| Formula | Symmetry | Case | Theory | Calculated bandgap [eV] | experimental value |
|---|---|---|---|---|---|
| Al2InN6Sc3 | P-3m1, #164 | - | HSE | 2.32 | - |
| Hg2Pb2AsP2Sb | C2 | - | HSE | 0.00 | - |
| GaAlN2 | R-3m | at 4 GPa | r²SCAN | 3.15 | - |
| Ga2MnS2Se2 | P1, #1 | - | PBEsol+DMFT | 2.40 | - |
| rock-salt silicon monotelluride | - | - | HSE | 0.00 | SiTe (amorphous): optical gap = 1.24 eV (mobility edge to mobility edge transition, pump-probe reflectivity) |
| Ti3C2N | Immm | - | HSE | 0.00 | - |
| Sr2Ag2PAs | P-6m2 | at 4 GPa | HSE | 0.81 | - |
| Br2Cl4InRbSn | C2, #5 | - | r²SCAN | 2.81 | - |